Computed values

crystal, space group, method, result
TlAgPuS3, Cmcm, DFT (r2SCAN), enthalpy of formation -1.1 eV/atom
YCuAl2, R-3m, DFT (r2SCAN), "intraband plasma frequency 3.57 eV; Fermi-surface rms average of vF 3.96 ×10⁵ m/s; ρ0λ product 17.0 ×10⁻¹⁶ Ω m²; ωp,min 2.69 eV; maximum plasma frequency 3.94 eV; ρλ along the most favorable axis 14.6 ×10⁻¹⁶ Ω m²"
Na5P3O10·6H2O, P-1, hybrid DFT (HSE06), calculated Eg 6.5 eV
Ba2Pb3O8, C2/m, DFT (r2SCAN), electron band mass 0.43 m_0